1. La₅Pt₂Sb (No. 140): r2SCAN density of states at the Fermi level with spin-orbit coupling 0.84 per eV per atom
2. Hf2SbSe6 (C2/m): r²SCAN+rVV10 hafnium 5d occupation number per atom 2.6, antimony 5s occupation number per atom 1.7, DOS-weighted average of E − EF over occupied Sb 5s states -9.15 eV, antimony 5p occupation number per atom 2.5, selenium 4p occupation number per atom 4.5, DOS-weighted average of E − EF over occupied Se 4p states -2.59 eV
3. SrPtRuO₆ (No. 149): r2SCAN bare Drude plasma energy 1.25 eV, unscreened plasma energy (minimum over polarisation directions) 0.66 eV, energy of the lowest-lying plasmon 0.63 eV, photon-energy span of the clear window above the plasmon 0.00 eV, solar absorptance of an opaque sample 76 %, daylight transmission at 10 nm thickness 81 %
4. Sr2Zn4In3Al (P-4m2): r2SCAN average net Bader charge per Sr atom 1.37 e, average net Bader charge per Zn atom -0.46 e, average net Bader charge per In atom -0.41 e, average net Bader charge per Al atom 0.31 e
5. Rb₇Mn₁₂Sb₁₂ (No. 12): r²SCAN+rVV10 orbital-resolved DOS at EF for Mn 3d (eV⁻¹ per Mn atom) 0.054, orbital-resolved DOS at EF for Sb 5s (eV⁻¹ per Sb atom) 0.001, orbital-resolved DOS at EF for Sb 5p (eV⁻¹ per Sb atom) 0.086
6. C₂H₅O₃Re (No. 14): r²SCAN+rVV10 E_f -0.64 eV/atom
7. VSbSe₃ (No. 62): r²SCAN+rVV10 B/G 1.56, longitudinal wave velocity 3.39 km/s, transverse sound velocity 1.99 km/s, average elastic wave velocity vm 2.21 km/s, Debye temperature TD 229 K, minimal lattice thermal conductivity (k_min) 0.50 W/(m·K)
8. LaBi₃O₄I₄ (No. 38): r²SCAN+rVV10 formation energy relative to the convex hull 5 meV per atom, cohesive energy Ec 4.02 eV/atom, density 7.40 g/cc, spin-orbit-corrected formation energy per atom -1.476 eV/atom
9. SrCa₂Ag₄ (No. 71): r2SCAN orbital-resolved DOS at EF for Sr 4d (eV⁻¹ per Sr atom) 0.48, orbital-resolved DOS at EF for Ca 3d (eV⁻¹ per Ca atom) 0.45, orbital-resolved DOS at EF for Ag 4d (eV⁻¹ per Ag atom) 0.026
10. Ag4MnCl6F (F-43m): r²SCAN+U+rVV10 ωp 0.66 eV, Fermi velocity vF (rms) 1.06 ×10⁵ m/s, ρ·λ 142 ×10⁻¹⁶ Ω m², spin polarization of the current 100 %
11. SrPdO(PO₄) (No. 15): r2SCAN palladium 4d occupation number per atom 8.3, DOS-weighted average of E − EF over occupied Pd 4d states -2.43 eV, phosphorus 3p occupation number per atom 1.0, DOS-weighted average of E − EF over occupied P 3p states -5.37 eV, oxygen 2p occupation number per atom 5.0, DOS-weighted average of E − EF over occupied O 2p states -3.27 eV
12. Ta₂VO₆ (No. 12): r²SCAN+U hole eff. mass (b direction) 8.0 mₑ